Calculated properties

At the RPBE level, a P-for-B substitution (P$_\text{B}$) in perovskite-type BLaRh$_3$ (substitution level 1/8) (remark: doubtful) shows a near-Fermi-level density of states (DOS, window half-width ≈ 0.4 eV) of 0.466 states/eV per atom.
According to r²SCAN+D4, an Au-for-Zn substitution (Au$_\text{Zn}$) in HgTe$_2$Zn (space group R3m) (substitution level 1/7) has a substitution energy E$_{sub}$ of 1.43 eV.